Simulation summary

When Ga2SeO6 in P42/mnm is calculated with r2SCAN, the calculated energy gap is 1.08 eV.
When Pt3Na2P in P4332 is calculated with r2SCAN, the calculated energy gap is 0.00 eV.
When IrZr2BaTe6 in C2/m is calculated with r2SCAN, the calculated energy gap is 0.57 eV.
We ran r²SCAN+rVV10 on Pb3TiO6 in Cmc21 and found that its calculated energy gap is 1.35 eV.
We ran HSE06 on W12Al7AuO48 in P1 and found that its calculated energy gap is 3.04 eV.
When Al5Au2Ti in Pmma is calculated with r2SCAN, the calculated energy gap is 0.00 eV.
We ran r2SCAN on Re3Mo25 in Amm2 and found that its calculated energy gap is 0.00 eV.
When ThAg2Ba2Te5 in C2/m is calculated with HSE06, the calculated energy gap is 1.09 eV.
We ran an optimally tuned hybrid with spin-orbit coupling on SnSr3O in P63/mmc and found that its calculated energy gap is 1.15 eV.
When Co7Ge4 in Cmcm is calculated with r2SCAN, the calculated energy gap is 0.00 eV.
When Ni16Ca6Si7 in R3m is calculated with r2SCAN, the calculated energy gap is 0.00 eV.
When AgScS2 in P3m1 (start: r²SCAN) is calculated with GW (G0W0 from r²SCAN), the calculated energy gap is 2.94 eV.
When Ga2ZnSiAs4 in I-42m is calculated with G0W0 with spin-orbit coupling, the calculated energy gap is 1.81 eV.
We ran DD-RSH-CAM with spin-orbit coupling on In2P3N7 in P-421m and found that its calculated energy gap is 3.40 eV.
We ran GW (G0W0 from r²SCAN) on aluminum monosulfide (AlS) in P63/mmc and found that its calculated energy gap is 2.78 eV.
We ran HSE06 on Tl3TaTe4 in I-43m and found that its calculated energy gap is 1.94 eV.
We ran r²SCANh on ZrCa11C24 in C2/m and found that its calculated energy gap is 0.90 eV.
When SnS in Pnma is calculated with QSGW, the calculated energy gap is 1.21 eV. In the lab, SnS (Pnma) shows a band gap of 1.09 eV (orthorhombic, 300 K).
When HfMgAg2O4 in P2/m is calculated with r2SCAN, the calculated energy gap is 2.12 eV.
When Pb3ZrO8 in P2/c is calculated with HSE06, the calculated energy gap is 1.70 eV.
We ran PBEsol on Ta4CN3 in P63/mmc and found that its calculated energy gap is 0.00 eV.
When Ta2Zn2Ca3SiO12 in I41/acd is calculated with HSE06, the calculated energy gap is 5.25 eV.
We ran G0W0 with spin-orbit coupling on Sb2Si2O7 in C2/m and found that its calculated energy gap is 4.12 eV.
We ran HSE06 on Mo6LaLiSe6S2 in P1 and found that its calculated energy gap is 1.42 eV.
When ZnMg2O3 in P-3m1 is calculated with HSE06, the calculated energy gap is 4.97 eV.
When silicon monotelluride (SiTe) in R3m is calculated with HSE06, the calculated energy gap is 0.19 eV. As measured, SiTe (amorphous) has an optical gap of 1.24 eV (mobility edge to mobility edge transition, pump-probe reflectivity).
When Mg11Hg4SnTe16 in C222 (no spin) is calculated with HSEsol, the calculated energy gap is 0.39 eV.
When Ga16TeO24F6 in P-3 is calculated with HSE06, the calculated energy gap is 3.88 eV.
We ran DD-r²SCANH with spin-orbit coupling on ordered Mg2Ta0.5Nb0.5N3 in C2 and found that its calculated energy gap is 2.09 eV.
We ran HSE06 on La2FeGaO6 in P21/c and found that its calculated energy gap is 3.70 eV.
We ran HSE06 on Tc2Y2O7 in Fd-3m and found that its calculated energy gap is 2.89 eV.
We ran HSE06 on zinc fluoride (ZnF2) in I-42d and found that its calculated energy gap is 6.65 eV. Experiment gives ZnF2 (P42/mnm) a band gap of 7.0 eV.